Crystal & Symmetry & Theory & Maximum local magnetic moment [μB] & Magnetisation μ0M [T] & Energy by which FM order is favored over the best competing order [meV per magnetic atom] \\
\hline
PbFeGe₃O₇(OH)₂·H₂O & P2₁/m, #11 & r2SCAN+U & 3.45 & 0.00 & -2 \\